DFT results

| Compound | Symmetry | Method | Mean Bader basin volume (Ca) [Å³] | Mean Bader basin volume (Pd) [Å³] | Mean Bader basin volume (Sn) [Å³] |
|---|---|---|---|---|---|
| Ca1 Pd2 Sn1 | P6_3/mmc | r²SCAN | 13.5 | 22.8 | 23.9 |